DFT results

Within HSE, Hf2 Rh1 Zn1(110) surface [P4/mmm] (slab thickness = 7.0 Å) (remark: doubtful: it includes the strain energy of another functional's geometry) is found to have a γ_surf of 1.69 J m-2. Within HSE, Co5PtNi2 [Cm] is found to have an electronic density of states near the Fermi level (within about 0.4 eV) of 0.323 states/eV per atom, a spin polarisation in the vicinity of the Fermi level of -34.44 % and a largest local magnetic moment (spin contribution) of 2.162 μ_B. Within r²SCAN, the point defect v_O^{0} in Ag2 La1 O4 [C2/c] (supercell size: 28 atoms) is found to have an electronic density of states near the Fermi level (within about 0.4 eV) of 0.350 states/eV per atom. The point defect Ag_Hg (site 2 of 5) in Hg5 S6 Zn1 [P3m1] (site fraction 1/20) was studied in optB88-vdW (remark: doubtful: the moment doesn't fit the electron count, so bands are partly filled on this k-mesh), where its net spin magnetisation per cell equals 0.600 μ_B and its largest local magnetic moment (spin contribution) equals 0.068 μ_B.